DFT results

## amorphous SiO2 with 4.1 OH per nm², HfCl4 adsorbed, 1.45 nm² cell
transition-state theory on ωB97M-V//r2SCAN+rVV10 results
remark: not checked against measurements; one patch of a glass that a learned potential made; the slab has a lower form
Arrhenius Ea for molecular desorption at 250 °C: 1.33 eV
log10(k_des/s⁻¹) for molecular desorption at 150 °C: 1.6
log10(k_des/s⁻¹) for molecular desorption at 250 °C: 4.6
log10(k_des/s⁻¹) for molecular desorption at 350 °C: 6.7
log10(k_des/s⁻¹) for molecular desorption at 450 °C: 8.1

## bare (110) face of tungsten, Mo(C6H6)2 adsorbed on a full inhibitor layer of acetylacetone (enol) (bound by Hacac → C5H7O2* + ½ H2; 2.7 per nm²), less one molecule per cell,, 1.48 nm² cell
transition-state theory on rev-vdW-DF2//r2SCAN+rVV10 results
remark: not checked against measurements; a structure isn't fully relaxed; with estimated vibrations
Arrhenius Ea for molecular desorption at 250 °C: 1.74 eV
log10(k_des/s⁻¹) for molecular desorption at 150 °C: -3.1
log10(k_des/s⁻¹) for molecular desorption at 250 °C: 0.9
log10(k_des/s⁻¹) for molecular desorption at 350 °C: 3.5